DFT results

* AbbA/AcB-stacked HfSSe over GaSe (S, Hf and Se planes from the bottom up), stacking listed bottom to top, anions in uppercase, layers strained to a common in-plane lattice constant: r2SCAN+rVV10 (remark: not checked against measurements) E − E(AbbA BaC) 61.04 meV per unit cell, distance from the top atomic plane of the lower layer to the bottom atomic plane of the upper layer 3.768 Å, potential step ΔV (upper minus lower vacuum) -141.3 mV